Calculated properties

* cluster of 4 Pd atoms on the clean β-Si₃N₄(0001) surface, lowest-energy flat-lying configuration: r2SCAN+rVV10 (remark: the surface is metastable, as it has a lower form) d_min(Pd-Pd) in the cluster 2.68 Å, min. distance to a surface nitrogen atom 2.07 Å, Bader net charge on the supported cluster (positive = electron-deficient) -0.39 e, cluster net spin magnetic moment from Hirshfeld analysis 0.0 μB, E_adh, frozen free-cluster reference (positive = bound) 13.60 eV
* (2×1)-reconstructed Si(100) surface with each dimer atom capped by one F, Si atom (in C6H15O3Si; bonded to 3 O, and to F of the surface) of reacted Si(OEt)4 (split into C6H15FO3Si (with F from the slab, with no bond to the surface) and C2H5O (on Si)), surface coverage 0.85 nm⁻²: PBEsol ΔSCF on r2SCAN+rVV10 geometries (remark: not checked against measurements; other products may be lower) core-level Si 2p3/2 binding-energy shift (relative to Si bonded to 4 O in gaseous Si(OEt)4) 0.52 eV
* clean (110) surface of tantalum, surface Ta atom (bonded to 10 Ta, and to Si and I of the adsorbate; 0.1 Å above the adsorbate-free surface's top heavy atom) beside reacted SiH2I2 (split into SiH (on Ta), H (on Ta) and 2 × I (on Ta)), surface coverage 0.81 nm⁻²: r2SCAN+rVV10 (remark: other products may be lower) smallest bond length d(Ta–Ta) 2.87 Å, longest Ta–Ta bond length 3.34 Å, length of the Ta-Si bond to the adsorbed species 2.71 Å, length of the Ta-I bond to the adsorbed species 3.05 Å
* reaction Rh(EtCp)(chd)* → Rh(chd)* + (EtCp)* on Rh(111) precovered with 7.6 O per nm², 1.57 nm² cell, chd: 1,3-cyclohexadiene: harmonic transition-state theory on RPBE//rev-vdW-DF2 (remark: the layer has a lower arrangement that the search missed; counts from the reactant's rearranged layer; the top may be too high, as its layer is in a higher form than the reactant's; the search may have missed a lower arrangement of the layer; any barrier to entering the layer is left out; DFT didn't follow the whole path; may be too fast, as any rise to the separated fragments isn't counted) decadic logarithm of the reactive sticking coefficient at 300 °C in the absence of blocking by the layer -25.6
* HCOOH(a) → HCO(a) + OH(a) on Mo(321) precovered with 3.0 × 10¹⁴ (CH₃)₃CN/cm², surface cell area 1.67 nm²: rev-vdW-DF2 (remark: this method missed its lab check on clean surfaces' barriers; the layer rearranges into a lower form than its reference; the layer has a lower arrangement that the search missed; counts from the reactant's rearranged layer; the top may be too high, as its layer is in a higher form than the reactant's; the search may have missed a lower arrangement of the layer) intrinsic activation energy of the surface step, from the adsorbed reactant 0.37 eV
* low quartz (silicon(IV) oxide), interstitial Cu neighboring a Hf-for-Si substitution, charge +2, spin 1/2, about C1 symmetry, nucleus: O with 2 Si at 1.68 Å and 1 Cu at 1.92 Å, 1.92 Å from the atom with the most spin: r2SCAN on HSE06 geometries (remark: in a test radical the isotropic part was over 25% off the all-electron value) a_iso(¹⁷O) -32.5 MHz, uniaxial hyperfine constant b of the oxygen-17 nucleus (A∥ = a + 2b) -11.3 MHz
* gaseous Co(CF3)(CO)3, name: tricarbonyl(trifluoromethyl)cobalt: ωB97M-V//ωB97X-D3(BJ) (remark: a ground state's spin is unsure) ground-state multiplicity 1
* Si₀.₅Ge₀.₅(100) with Si–OH and Ge–H on every dimer, alternating sides along the dimer row, N atom (in N2, which has no bond to the surface; bonded to N; accepting an H bond from O; one of 2 alike) of reacted N2O (split into N2 (with no bond to the surface) and O (on Si)), surface coverage 0.82 nm⁻²: r2SCAN on r2SCAN+rVV10 geometries (remark: one random arrangement of the alloy; other products may be lower) Q_Bader of N (ground state) -0.23 e
* Si-doped AlP (F-43m, 3.8×10²⁰ cm⁻³, 1.56% of P sites substituted), periodically repeated neutral impurity with -43m point symmetry, at the pure host's r2SCAN lattice constants, SOC not included: r2SCAN (remark: not checked against measurements; another form is close in energy, and other methods may prefer it; its carriers are neither clearly free nor bound; the valence band edge is ill-defined) shift of the lowest majority-spin VBM-derived level upon doping -0.145 eV, spectral wt. (lowest VB-edge sublevel, maj. spin) 43 %, shift of the second-lowest majority-spin VBM-derived level upon doping 0.177 eV, majority-spin spectral weight of the second-lowest level of the split valence band edge 56 %
* N₂ adsorbed on hydroxylated β-Ga₂O₃(010) with 5.8 terminal OH and 5.8 bridging OH per nm², undissociated, 0.73 molecules/nm²: r2SCAN+rVV10 energy cost of deforming the surface to its adsorbed geometry 0.01 eV, adsorbate distortion energy 0.00 eV, interaction energy (E_int) of the distorted fragments, adsorbate and surface -0.21 eV, E_ads,nl (nonlocal dispersion part of the adsorption energy) -0.12 eV, ΔZPVE upon adsorption 0.02 eV, highest harmonic wavenumber of the adsorbate 2422 cm^-1
* TiN(001)–amorphous SiO₂–TiN(001) junction with O added at an areal density of 1.7 nm⁻², Si atom (bonded to 3 O at 1.66 to 1.74 Å and 1 Ti at 2.78 Å; 1.2 Å from the defect's centre; 2.6 Å into the amorphous SiO2 from the electrode's outer plane) at an O vacancy (1.9 Å into the amorphous SiO2 from the electrode's outer plane) in a stack: PBEsol ΔSCF on r2SCAN geometries (remark: atoms' shifts narrowly missed their lab check; one small model of the interface; the frozen core made Si's shifts 12% too large in test molecules) defect-induced shift in the Si 2p binding energy of the same atom -1.29 eV, ΔEB^initial(Si 2p) vs. the same atom without the defect -0.52 eV, final-state contribution to the Si 2p core-level shift relative to the same atom without the defect -0.77 eV
* thermal ALD of TiSi2 on Si/Ti-terminated C54-TiSi2(131) (axes a < b < c) from Ti(N(CH3)2)2Cl2, then SiH3N(CH3)2, doses: 10 Pa for 2 s then 100 Pa for 10 s, with 5 s purges: a mean-field microkinetic model on r2SCAN+rVV10//rev-vdW-DF2 (worse than guessing on published processes) (remark: this model missed its lab check; growth from the precursor alone may be false; the model has no sink for the precursor's carbon, so any that stays limits growth; saturation is unsure, as dense layers rebuild the surface; no growth of TiSi2, with solid SiC favoured; that may be false, as this functional puts deposition too far uphill) net growth per cycle (GPC) of Si at 100 °C 0.00 atoms/nm², net growth per cycle (GPC) of Ti at 100 °C 0.00 atoms/nm², net growth per cycle (GPC) of Si at 200 °C 0.00 atoms/nm², net growth per cycle (GPC) of Ti at 200 °C 0.00 atoms/nm²
* germanium dangling bond back-bonded to three germanium atoms near the interface of HfO₂ with Ge(001), 0.6 Å into the Ge from interface 1, the upper (001) face of Ge against HfO2, total charge 0, reaction: Ge-H → H in one of that atom's back bonds: HSE06 + transition-state theory with a kT/h prefactor (remark: one path at one site in one model; the bonds that change differ from those named; the reactants have a lower arrangement; not checked against measurements) log10 of the zero-point-energy-corrected forward reaction frequency in Hz (s⁻¹) at 125 °C 8.7, log10 of the zero-point-energy-corrected forward reaction frequency in Hz (s⁻¹) at 400 °C 10.7
* gallium zinc oxide (amorphous, 2 Ga per 1 Zn), O atom (of a hydroxyl; neighbours Zn at 1.91 Å (which has 4 O), Zn at 1.95 Å (4 O), Zn at 2.07 Å (4 O); H at 1.017 Å; 1.02 Å from the defect) at interstitial H (charge +1; as a hydroxyl; nearest metals Zn at 2.2 Å, Zn at 2.4 Å, Zn at 2.5 Å, Ga at 2.7 Å and Zn at 2.9 Å): LAK with a full core hole on r2SCAN geometries (remark: such values missed their lab check; a learned potential made the glass) O K-edge absorption onset shift relative to the same atom without the defect 2.27 eV, O K-edge XAS spectral centroid relative to that of the same atom in the absence of the defect 0.93 eV
* reconstructed OH-terminated a-Al₂O₃ surface, recoil ejection of Al(OH) from the surface, COM kick to Al(OH) along the outward normal, E_recoil = 17.14 eV, 3 Al-O bonds to slab, group's Al at depth 1.63 Å from topmost atom, A_cell = 1.11 nm², T = 0 K, one run: r2SCAN molecular dynamics (remark: a learned potential made the glass) ΔPE at 6.26 fs 1.80 eV, ΔPE at 12.77 fs 4.40 eV, ΔPE at 19.71 fs 6.76 eV, ΔPE at 28.73 fs 8.77 eV, ΔPE at 40.56 fs 9.61 eV, ΔPE at 58.51 fs 10.12 eV
* α-gallium mononitride, Sc-for-Ga substitution neighboring a Ca-for-Ga substitution, charge +1, spin 1, about Cs symmetry, nucleus: Ga with 4 N at 1.93 to 1.96 Å, 1.96 Å from the atom with the most spin, mean of 2 alike: r2SCAN on HSE06 geometries (remark: the isotropic part lacks core polarization; in a test radical the isotropic part was over 25% off the all-electron value) isotropic hyperfine parameter a(⁶⁹Ga) -45.3 MHz, b(⁶⁹Ga) (axial hf term, A∥ = a + 2b) 1.33 MHz
* missing arsenic atom near the interface of In₀.₅Ga₀.₅As coherently grown on InP(001), d_int = 9.6 Å in In₀.₅Ga₀.₅As (interface #2), 1NN shell: 2 Ga, 2 In: HISS (remark: one site in one model; shallow levels aren't counted) charge state with the lowest formation energy at every Fermi level in the In₀.₅Ga₀.₅As gap 1 e
* anatase TiO2 with 1 Zn for Ti and 2 Ta for Ti in 16 formula units, lowest arrangement found, stress-free, space group P-4m2, the ideal anatase cell's axes a ≤ b: r2SCAN+rVV10 (remark: this method missed its lab check) soft-mode frequency (E ∥ a) 102 cm^-1, soft TO mode frequency for E ∥ b 102 cm^-1, ω_soft (E ∥ c) 325 cm^-1, fractional soft-mode contribution to ε_ion along a 0.10, soft-mode share of the b-axis lattice permittivity 0.10, soft-mode fraction of the ionic dielectric tensor component ε_ion,cc 0.34
* Ru in the Σ5 (001) twist grain boundary of FCC Cu, solute on the Cu site 2.8 Å away from the interface plane, boundary area of 0.64 nm² per solute atom: r2SCAN (remark: this method missed its lab check) segregation energy from substitutional solution in bulk copper (negative when the solute is bound) -0.04 eV
* gaseous BMe2Ph, name: dimethyl(phenyl)borane: ωB97X-D3(BJ) energy of zero-point vibrations 4.615 eV
* lone Ag adatom at a step of Al(100) whose edge runs along a close-packed row: transition-state theory on PBEsol with r2SCAN+rVV10's prefactor (remark: the same calculation in r2SCAN+rVV10 missed its lab check on barriers; the prefactor is assumed, and may be tenfold off) step-edge exchange rate per path for adatom descent at 25 °C 110 s⁻¹, step-edge exchange rate per path for adatom descent at 100 °C 14000 s⁻¹, step-edge exchange rate per path for adatom descent at 250 °C 3.4e+06 s⁻¹, step-edge exchange rate per path for adatom descent at 400 °C 7.1e+07 s⁻¹
* Re dopant at the coincident-lattice interphase boundary between Ru(0001) and body-centred cubic Ta(110), one solute atom per 0.76 nm², with Ta strained 0.2% and -1.8% to fit a 6:5 surface-cell match at 19.5° rotation: RPBE (remark: not checked against measurements; an idealized interface, with no sites tried inside the Ta) segregation energy at the most stable site, relative to a substitutional site in bulk Ru (negative = favorable segregation) -0.05 eV
* cubic gallium monophosphide, Pt-for-Ga substitution, total spin moment of 0 μB in the -1 charge state and 1 μB in the -2 charge state: DD-r2SCAN (remark: the spin is unsure; a lower electronic state was found; the carrier changes its orbital on the way; such barriers missed their lab check, and real ones can be far lower) classical electron capture barrier at charge -1 from the configuration coordinate diagram 0.90 eV, Marcus-theory energy barrier to electron capture, initial charge -1 0.39 eV
* low-density non-crystalline InGaZnO₄ (mass density 5.24 g/cm³), nearest metal to an H on metal at an O vacancy holding two H (charge 0): LAK ΔSCF on r2SCAN geometries (remark: not checked against measurements; a learned potential made the glass; most sites include a lasting rearrangement of the glass) average Zn 2p binding energy shift for 6 sites occupied by Zn, with respect to the Zn average in the defect-free film 0.03 eV, lowest Zn 2p binding energy shift among 6 Zn sites with respect to the Zn average in the defect-free film -0.27 eV, Zn 2p chemical shift with respect to the average Zn 2p binding energy in the defect-free film, highest of 6 sites where that atom is zinc 0.63 eV, dispersion (1 s.d.) of zinc 2p core-level shifts among the 6 such sites occupied by zinc 0.33 eV
* amorphous In-Ga-Zn oxide (In:Ga:Zn = 1:3:6), Ga atom (bonded to 4 O; to 5 O without the defect; 2.38 Å from the defect) at an O vacancy holding one H (charge +1; as H on metal; the missing O was bonded to 1 In, 1 Ga and 2 Zn; nearest metals Zn at 1.9 Å, Zn at 2.0 Å, Ga at 2.4 Å, In at 2.4 Å and Zn at 2.9 Å): r2SCAN (remark: such values missed their lab check; a learned potential made the glass) C_Q(⁷¹Ga) 29.6 MHz, EFG asymmetry parameter η 0.19
* ZrSi₂ (zirconium disilicide) (Cmcm), Ta-for-Si substitution, most stable of the symmetry-inequivalent sites, chemical-potential limits from the pure elements or the onset of spontaneous vacancies, other compounds neglected: PBEsol on r2SCAN geometries (remark: not checked against measurements) heat of solution of bulk tantalum at the Zr-rich limit 0.73 eV, heat of solution of bulk tantalum at the Si-rich limit 1.87 eV
* c-boron nitride, Ce-for-B substitution: HSE06 (remark: not converged with the cell's size; not checked against measurements) zero-phonon line (ZPL) for hole capture at q = 0 3.62 eV, relaxation energy for hole capture in charge state 0 0.44 eV, average vibrational quantum for hole capture by a center of charge 0 137 meV, lower bound on the Huang–Rhys factor S for hole capture in charge state 0 3.2, classical NMP hole-capture barrier (initial charge state 0) 5.70 eV, free-to-bound emission peak (radiative hole capture, initial q = 0) 3.18 eV
* Ta₂N (tantalum heminitride) (P3̄1m), interstitial Br, at 1 bar Br₂, assuming no compound formation: PBEsol on rescaled r2SCAN geometries (remark: not checked against measurements; the lowest interstitial has a host atom off its site, which may take a high barrier to reach; in the undisturbed crystal it would dissolve less, bind to vacancies more strongly and perhaps move faster; the small cell strains the interstitial, raising its energy) log₁₀ ceq (dissolved Br atoms per host atom, T = 100 °C) -104.0, log₁₀ ceq (dissolved Br atoms per host atom, T = 400 °C) -59.9, log₁₀ ceq (dissolved Br atoms per host atom, T = 800 °C) -39.3
* [CuF₂(H₂O)₄]⁺/⁰ couple in water: PBE0-D3(BJ)/SMD//B3LYP-D4 with 12 explicit outer waters (remark: the method's mean absolute error on like measurements is 0.19 V; a species often fell apart among outer waters; a structure keeps a stray imaginary mode) standard reduction potential vs. SHE 2.44 V
* tetragonal rutile tin(IV) oxide, Zn-for-Sn substitution neighboring a Ga-for-Sn substitution, charge -2, spin 1/2, about Cs symmetry, nucleus: Sn with 6 O at 1.99 to 2.14 Å, 2.14 Å from the atom with the most spin: HSE06 (remark: the isotropic part lacks core polarization) smallest-magnitude ¹¹⁹Sn A-tensor principal component 157 MHz, principal ¹¹⁹Sn hyperfine coupling constant of intermediate magnitude 161 MHz, principal ¹¹⁹Sn hyperfine coupling constant of largest magnitude 183 MHz
* hexagonal lanthanum sesquioxide (P3̄m1), Y-for-La substitution neighboring an Y-for-La substitution, charge +1, spin 1/2, about Cs symmetry, nucleus: La with 7 O at 2.37 to 2.71 Å, 4.34 Å from the atom with the most spin: HSE06 (remark: the isotropic part lacks core polarization) ¹³⁹La isotropic hyperfine coupling constant 8.14 MHz, b(¹³⁹La) (A∥ = a_iso + 2b) 5.26 MHz
* HfSi(210) surface reaction C₂H₆* → C₂H₅* + H* (Si-terminated slab, cell edges b < c < a): RPBE//rev-vdW-DF2 (remark: not checked against measurements) reaction energy with each species adsorbed separately 0.87 eV